First-principles data

When Si3CGe2 (No. 119) (uniaxially strained by -3.6% along [110]) is calculated with r2SCAN, the average transverse strain is 0.992 %.

We ran PBEsol on PtAgCu2 (No. 225) and found that its lowest zone-center optical phonon frequency (negative if imaginary) is 130.4 cm-1.

We ran PET-OMat-S (machine-learned potential) on ordered Cs1.5Rb0.5S (No. 115) (pressurized to 0.5 GPa) (remark: without LO-TO splitting) and found that its ω_max(Γ) is 169 cm-1.

We ran GW (G0W0@r2SCAN) on RbScO2 (P63/mmc) (at 4.5 GPa) and found that its computed direct gap E_g,dir is 6.142 eV.

We ran GAM on Mg3NBi (No. 221) and found that its lowest zone-center optical phonon frequency (negative if imaginary) is 121.7 cm-1.

We ran PBEsol on LuScTi4Co6 (No. 139) (remark: without LO-TO splitting) and found that its ω_max(Γ) is 299 cm-1.

When Mg2ZnO3 (No. 15) is calculated with PBEsol, the enthalpy of formation is -2.31 eV per atom.

We ran PBEsol on HfCo2B2 (No. 139) and found that its volume per atom is 9.9 Å^3/atom.

When ordered In0.5Al0.5N (No. 115) (pressurized to 3 GPa) is calculated with PET-MAD-S 1.6 (machine-learned potential) (remark: doubtful), the average lattice thermal conductivity at 300 K is 122.5 W/mK, the basal-plane (⊥ c) lattice thermal conductivity at T = 300 K is 138.9 W/mK, the lattice thermal conductivity in the c direction at 300 K is 89.79 W/mK and the κ_l,avg (300 K, no isotope scattering) is 124.2 W/mK.

When Pb2HfOS3 (No. 71) (fixed Ba2HfOS3 cell) is calculated with r2SCAN, the lowest zone-center optical phonon frequency (negative if imaginary) is -133.3 cm-1.

When ZrZnAg2 (No. 119) is calculated with r2SCAN, the density of states N(E) averaged over approximately E_F ± 0.2 eV is 0.384 states/eV per atom, the ⟨v_F⟩ is 4.937 10⁵ m/s, the ħω_p (directional average) is 3.924 eV, the ab-plane unscreened plasma frequency is 3.928 eV, the intraband plasma energy for polarisation parallel to the c axis is 3.914 eV and the bulk resistivity × MFP, directional mean is 17.30 10⁻¹⁶ Ω m².

We ran N12 on ordered Ba0.5Ca0.5O (No. 194) and found that its volume per atom is 16.5 Å^3/atom.

We ran r2SCAN on IrAsTe (No. 29) and found that its enthalpy of formation is -0.50 eV per atom.

We ran r2SCAN on Ca2ZnH3O3F3 (No. 8) (remark: doubtful) and found that its harmonic average of the effective mass of holes over crystal directions is 4.186 m₀.

When B2 RhAl (Pm-3m) (+1% biaxial strain in the (111) plane) is calculated with PBEsol, the density of states N(E) averaged over approximately E_F ± 0.2 eV is 0.305 states/eV per atom, the ⟨v_F⟩ is 5.271 10⁵ m/s, the E(ε) − E(0) is 3.249 meV/atom and the direction-averaged in-plane stress σ_ip (positive for tension) is 3.901 GPa.

When Co4CuAgAl2 (Cmmm) (+4.5% biaxial strain in the (001) plane) is calculated with PBEsol, the density of states N(E) averaged over approximately E_F ± 0.2 eV is 1.226 states/eV per atom, the degree of spin polarisation around E_F is -74.05 %, the maximum spin magnetic moment on a single atom is 1.201 Bohr magnetons, the E(ε) − E(0) is 32.40 meV/atom and the direction-averaged in-plane stress σ_ip (positive for tension) is 9.536 GPa.